At the HSE06 without dispersion (on r2SCAN+rVV10's structures) level, orthorhombic SiP (scheme: MBD, parts: layers) shows an E_exf (HSE06, no dispersion) of -1.4 meV/Å². According to HSE06 without dispersion (on r2SCAN+rVV10's structures), beta-InSe [P63/mmc] (scheme: MBD-FI, parts: layers) has an E_exf (HSE06, no dispersion) of -1.1 meV/Å².